First-principles data

InGaZnO₄ quenched into the amorphous state at 270 K ps⁻¹, O atom (of a hydroxyl; neighbours In at 2.19 Å (which has 6 O), In at 2.19 Å (6 O), In at 2.42 Å (3 O); H at 0.983 Å; 0.98 Å from the defect) at interstitial H (charge -1; as a hydroxyl; nearest metals In at 2.6 Å, In at 2.7 Å, Ga at 2.8 Å, In at 2.8 Å and In at 3.0 Å) | HSE06 ΔSCF on r2SCAN geometries (remark: a learned potential made the glass; metals trap two of the electrons, and in HSE06 such forms are almost never as stable as charge +1; includes a lasting rearrangement of the glass; without the cell's charged background, about 0.2 eV higher per unit of positive charge) | O 1s binding energy relative to the average for oxygen in the defect-free film: 1.82 eV
rhombohedral Sb₂Te₃ [R3̄m, #166], Zr_Sb defect | r2SCAN+rVV10 with HSE06 band edges + a hydrogenic model with r2SCAN's band mass (remark: an unsure finite-size correction; spin-orbit coupling matters here, and is left out; less sure for a partly filled d or f shell; this method missed its lab check) | E(+1/0) - E_VBM: 0.43 eV | E_CBM - E(+1/0): 0.00 eV